| crystal | symmetry | system | functional | result |
|---|---|---|---|---|
| rhombohedral Fe7Co | R-3m, #166 | - | LDA | density of states N(E) averaged over approximately EF ± 0.2 eV 0.934 states/eV per atom; spin polarisation near the Fermi level 31.49 %; largest on-site spin moment 2.453 μ_B |
| tetragonal ordered Ti0.5Zr0.5Cu | P4mm, #99 | constrained to the HfZrCu2 lattice | PBEsol | density of states N(E) averaged over approximately EF ± 0.2 eV 0.679 states/eV per atom; mean Fermi speed 3.860 10⁵ m/s |
| cubic ZrRhNiGa | F-43m, #216 | - | PBEsol | density of states N(E) averaged over approximately EF ± 0.2 eV 0.754 states/eV per atom; mean Fermi speed 3.480 10⁵ m/s; modulus of rigidity (Hill average) 20.89 GPa; isotropic Young's modulus in the Voigt–Reuss–Hill (VRH) scheme 60.37 GPa; elastic stiffness coefficient c11 189.6 GPa; elastic stiffness coefficient c12 179.4 GPa |
| NiAs-type SnCu | - | - | PBEsol | density of states N(E) averaged over approximately EF ± 0.2 eV 0.312 states/eV per atom; mean Fermi speed 11.32 10⁵ m/s; Drude ħω_p (rms average over x, y and z) 8.242 eV; unscreened plasma energy in the basal plane 8.555 eV; Drude plasma energy ħω_p along the c axis 7.579 eV; orientationally averaged ρλ figure of merit 8.923 10⁻¹⁶ Ω m² |
| rhombohedral Hf2InN | R3m, #160 | - | PBEsol | density of states N(E) averaged over approximately EF ± 0.2 eV 0.377 states/eV per atom; mean Fermi speed 4.595 10⁵ m/s; modulus of rigidity (Hill average) 94.50 GPa; isotropic Young's modulus in the Voigt–Reuss–Hill (VRH) scheme 235.6 GPa; elastic stiffness coefficient c11 286.8 GPa; elastic stiffness coefficient c12 74.86 GPa |
| cubic SrLaAgCu | F-43m, #216 | - | HSE06 | density of states N(E) averaged over approximately EF ± 0.2 eV 0.722 states/eV per atom; mean Fermi speed 4.375 10⁵ m/s |
| Ti2CSi | P63/mmc | +1.5% biaxial strain in the (0001) plane, other dimensions held | HSE06 | density of states N(E) averaged over approximately EF ± 0.2 eV 0.289 states/eV per atom; strain-induced change in total energy 7.591 meV atom⁻¹; avg. in-plane stress (+ = tension) 6.096 GPa |
| rhombohedral Ge3C | R-3m, #166 | ε_biax = +0.8% in the (0001) plane | LDA | density of states N(E) averaged over approximately EF ± 0.2 eV 0.084 states/eV per atom; strain-induced change in total energy 1.233 meV atom⁻¹; avg. in-plane stress (+ = tension) 1.619 GPa |
| ZrV2S5Se | Cm | - | r2SCAN | density of states N(E) averaged over approximately EF ± 0.2 eV 0.364 states/eV per atom; spin polarisation near the Fermi level 80.48 %; largest on-site spin moment 1.166 μ_B |
| rhombohedral TiNiSi4 | R-3m, #166 | +1.5% strain applied along the [11-20] axis | HSE06 | density of states N(E) averaged over approximately EF ± 0.2 eV 0.265 states/eV per atom; strain-induced change in total energy 1.510 meV atom⁻¹; stress along the uniaxial loading direction (positive for tension) 2.297 GPa |
| tetragonal BaCa4Cd | P4/mmm, #123 | ε_biax = +3% in the (001) plane | HSE06 | density of states N(E) averaged over approximately EF ± 0.2 eV 0.891 states/eV per atom; avg. in-plane stress (+ = tension) 0.486 GPa |
| monoclinic AuGa2 | C2/c, #15 | constrained to the AuSn2 lattice | HSE03 | density of states N(E) averaged over approximately EF ± 0.2 eV 0.367 states/eV per atom |